Calculated properties

crystal; system; theory; remark; result
hexagonal-phase La2O3(0001) hydroxylated to 10.0 OH groups/nm²; "HfCl4 adsorbed on a full inhibitor layer of aniline (bound by aniline + OH* → C6H6N* + H2O; 3.3 per nm²), less one molecule per cell,, 1.20 nm² cell"; transition-state theory on HSE06-D3(BJ)//r2SCAN+rVV10; "not checked against measurements; the slab has a lower form; the surface has many forms, and lower ones may exist; with estimated vibrations"; "Arrhenius activation energy of molecular desorption (250 °C) 1.92 eV; log10 of the rate constant of molecular desorption in s⁻¹ (150 °C) -3.6; log10 of the rate constant of molecular desorption in s⁻¹ (250 °C) 0.7; log10 of the rate constant of molecular desorption in s⁻¹ (350 °C) 3.7"
pristine Cu(111); reaction Mo(PhEt)2 → MoC8H10* + C8H10* (Mo(PhEt)2 = bis(ethylbenzene)molybdenum), 1.48 nm² cell, gas at 10 Pa; transition-state theory on rev-vdW-DF2//r2SCAN+rVV10; "this method missed its lab check on sticking probabilities; crowded by its periodic images; the adsorbed molecule is an ion; the path was followed in a higher electronic state; the saddle may be that of another motion; with estimated vibrations"; "Arrhenius activation energy of the reaction from the adsorbed state (250 °C) 1.51 eV; log10 of the rate constant of the reaction from the adsorbed state in s⁻¹ (250 °C) -1.8"
pristine Ru(0001); "reaction CoCp2 → C10H9Co* + H* (by C-H scission; CoCp2 = bis(cyclopentadienyl)cobalt) at a full inhibitor layer of bis(dimethylamino)dimethylsilane (bound by SiMe2(NMe2)2 → SiC6H17N2* + ½ H2; 1.9 per nm²), less one molecule per cell,, 1.57 nm² cell"; r2SCAN+rVV10; -; "reacting C-H distance at the transition state 1.49 Å; reacting H-Ru distance at the transition state 1.67 Å; reacting C-Ru distance at the transition state 2.06 Å"
wurtzite CoO(0001) with 5.7 bridging OH per nm² (a model of cobalt's native oxide); "tetrakis(dimethylamido)hafnium adsorbed on a full inhibitor layer of 3-hexyne (bound by hexyne + H* → C6H11*; 2.8 per nm²), 1.40 nm² cell"; rev-vdW-DF2//r2SCAN+rVV10; "not checked against measurements; this method nearly closes the oxide's gap"; molecular adsorption energy (negative if bound) -0.49 eV